DFT results

We ran LDA on ordered Sc0.75In0.25N (11-20) (R-3m, #166) (4.9 Å film) and found that its computed electronic band gap is 0.0 eV.
We ran GGA-PBEsol on ordered Sn0.25Si0.75S2 (C2, #5) (remark: doubtful: it includes the strain energy of another functional's geometry) and found that its heat of formation is -0.6 eV atom⁻¹.
We ran optB88-vdW on Mo2HfSi6 (001) (C222, #21) (13.0 Å film) and found that its DOS within ~0.2 eV of EF is 0.394 states/eV per atom.
When substitutional Ag on the In site (AgIn) (next to 9 Ta) in In5Ta6 (P6_3/mmc, #194) (1 in 20) is calculated with PET-OMAD-S (machine-learned potential), the substitutional energy is 0.8 eV.
We ran r²SCAN on NiCo2 (0001) (P-3m1, #164) (12.0 Å film) and found that its computed electronic band gap is 0.0 eV.
We ran GGA-PBEsol on Bi2Sb2SeTe5 (010) (Cm, #8) (4.3 Å film) and found that its specific surface energy is 0.3 J/m².
When W4S5SeTe2 (Cm, #8) is calculated with rev-vdW-DF2, the heat of formation is -0.6 eV atom⁻¹.
We ran r2SCAN+SOC on a neutral In-on-Te antisite defect (InTe) (next to 3 Ga) in a sheet of ordered In0.5Ga0.5Te (36-atom cell, from the pure elements) (remark: doubtful: it includes the strain energy of another functional's geometry) and found that its ΔEf is 2.2 eV.